DFT results

Crystal & System & Theory & Remark & Result \\
\hline
atomic F adsorbed on amorphous Si2N2O with 1.7 NH2, 3.4 OH and 3.4 NH per nm² & adsorbate density 0.85 nm^-2 & r2SCAN+rVV10 & not checked against measurements; one small patch, and a learned potential made the glass; the surface is metastable, as it has a lower form; a bond of the surface opens & E$_{ads}$ (negative for stable adsorption) -3.57 eV; binding energy relative to ½ F$_{2}$ (negative = more stable than ½ F$_{2}$) -2.70 eV \\
the gas-phase dissociative electron attachment e⁻ + SbH2(NEtMe) → SbH(NEtMe)⁻ + H & - & ωB97M-V//ωB97X-D3(BJ) & not checked against measurements & thermodynamic energy threshold E$_{thr}$ at 0 K 1.47 eV \\
gaseous Rh(acac)(C2H4) & name: (acetylacetonato)(ethylene)rhodium & B2GP-PLYP-D3(BJ)//ωB97X-D3(BJ) & not checked against measurements & vertical ionization energy 7.31 eV; IE_ad 7.16 eV; EA_v 0.69 eV; EA_adiab 0.96 eV; vertical electron detachment energy of the anion 1.83 eV \\
amorphous SiO$_{2}$ with 4.1 OH per 100 Å² of surface & reaction O-H* + Mo(NtBu)2(NMe2)2 → O-Mo(NtBu)2(NMe2)* + HNMe2 (Mo(NtBu)2(NMe2)2 = bis(tert-butylimido)bis(dimethylamido)molybdenum) at a full inhibitor layer of (dimethylamino)trimethylsilane (bound by SiMe3(NMe2) + H* → SiC3H9* + C2H7N; 2.8 per nm²), less one molecule per cell,, 1.45 nm² supercell & r2SCAN+rVV10 & not checked against measurements; one patch of a glass that a learned potential made; the slab has a lower form & apparent activation energy relative to the separated reactants -0.64 eV; activation barrier relative to the adsorbed state 0.11 eV; ΔE$_{rxn}$ (separated reactants → adsorbed products) -1.30 eV; reaction energy from the separated reactants to the separated products -0.74 eV \\
RuO(CH$_{2}$CHCHCH$_{2}$)/Ru(10$\bar{1}$1) adsorption system & - & optB88-vdW//rev-vdW-DF2 & the same calculation in rev-vdW-DF2 missed its lab check & formation energy ΔE$_{f}$ with respect to solid ruthenium and gaseous CH$_{4}$, H$_{2}$O and H$_{2}$ 2.47 eV \\
Ir(CO)$_{3}$/IrAl(110) with mixed Al/Ir termination & - & rev-vdW-DF2 & - & d$_{min}$(Ir–Al), adsorbate Ir to surface Al 2.41 angstrom; shortest adsorbate-surface Ir-Ir bond length 2.82 angstrom; d$_{min}$(C–Ir), adsorbate C to surface Ir 2.06 angstrom; length of the longest Ir-C bond within the adsorbed species 2.07 angstrom; length of the longest C-O bond within the adsorbed species 1.18 angstrom \\
amorphous In-Ga-Zn oxide (In:Ga:Zn = 2:1:3) & O atom (bonded to 2 In and 2 Zn; 3.05 Å from the defect) at an O vacancy (charge 0; the missing O was bonded to 1 In, 1 Ga and 2 Zn; nearest metals Ga at 1.7 Å, In at 1.9 Å, Zn at 2.0 Å, Zn at 2.6 Å and Ga at 2.8 Å) & LAK on r2SCAN geometries & such values missed their lab check; a learned potential made the glass; it may ionize in a larger cell & oxygen-17 quadrupolar coupling C_Q 3.06 MHz \\
single Cl-for-Ti substitution 4.2 Å deep in the Si-terminated C49-TiSi$_{2}$(021) slab & axes a < c < b, Cl relaxes off the site & RPBE on rescaled rev-vdW-DF2 geometries & the same calculation in rev-vdW-DF2 missed its lab check on pure metals; the real surface would probably be partly covered by its own adatoms; reference state: a host atom moved far off its site & energy of the impurity at this site relative to the same kind of site 4.5 Å deep (negative means more stable here) 0.77 eV \\